First-principles data

Sr₂ScRuO₆ [Fm3̄m]
functional: r2SCAN shifted to the HSE06 gap
long-wavelength refractive index: 2.32
high-frequency dielectric constant: 5.36
real part of the complex refractive index at 589 nm: 2.52
direct absorption edge (α = 1 μm⁻¹): 2.85 eV
calculated absorption onset relative to the band gap: 0.95 eV
direct absorption edge (α = 10 μm⁻¹): 2.95 eV

In(NH3)F3 [Aem2]
functional: r2SCAN+rVV10 shifted to the HSE06 gap
long-wavelength refractive index: 1.49
high-frequency dielectric constant: 2.22
real part of the complex refractive index at 589 nm: 1.50
optical birefringence (λ → ∞): 0.016
birefringence value (Δn) at λ = 589 nm: 0.018
Abbe coefficient: 72

IrSeCl [P3m1]
functional: r2SCAN shifted to the HSE06 gap+SOC
long-wavelength refractive index: 2.84
high-frequency dielectric constant: 8.09
real part of the complex refractive index at 589 nm: 3.22
optical birefringence (λ → ∞): 0.511
birefringence value (Δn) at λ = 589 nm: 0.585
direct absorption edge (α = 1 μm⁻¹): 2.23 eV

pyrochlore cerium(III) zirconate
functional: r2SCAN+U shifted to the HSE06 gap
long-wavelength refractive index: 2.02
high-frequency dielectric constant: 4.08
real part of the complex refractive index at 589 nm: 2.06
Abbe coefficient: 35
direct absorption edge (α = 1 μm⁻¹): 3.37 eV
calculated absorption onset relative to the band gap: 0.06 eV

Na₂PtC₂ [P3̄m1]
functional: r2SCAN shifted to the HSE06 gap+SOC
long-wavelength refractive index: 3.12
high-frequency dielectric constant: 9.76
real part of the complex refractive index at 589 nm: 2.58
optical birefringence (λ → ∞): 2.175
birefringence value (Δn) at λ = 589 nm: 0.831
direct absorption edge (α = 1 μm⁻¹): 0.78 eV

MgGeBr₄ [R3̄m]
functional: r2SCAN+rVV10 shifted to the HSE06 gap
long-wavelength refractive index: 2.17
high-frequency dielectric constant: 4.70
real part of the complex refractive index at 589 nm: 2.27
optical birefringence (λ → ∞): 0.048
birefringence value (Δn) at λ = 589 nm: 0.065
Abbe coefficient: 15

Sr₂SI₂ [R3̄m]
functional: r2SCAN+rVV10 shifted to the HSE06 gap
long-wavelength refractive index: 1.97
high-frequency dielectric constant: 3.88
real part of the complex refractive index at 589 nm: 2.03
optical birefringence (λ → ∞): 0.005
birefringence value (Δn) at λ = 589 nm: 0.006
Abbe coefficient: 22

C₂₄H₂₀N₂O₁₂ [P1̄]
functional: r2SCAN+rVV10 shifted to the HSE06 gap
long-wavelength refractive index: 1.77
high-frequency dielectric constant: 3.14
real part of the complex refractive index at 589 nm: 1.82
optical birefringence (λ → ∞): 0.345
birefringence value (Δn) at λ = 589 nm: 0.393
Abbe coefficient: 20